At the r2SCAN meta-GGA level, Ba$_{3}$In$_{2}$O$_{6}$ in I4/mmm, tetragonal shows an ε(0) of 22.2.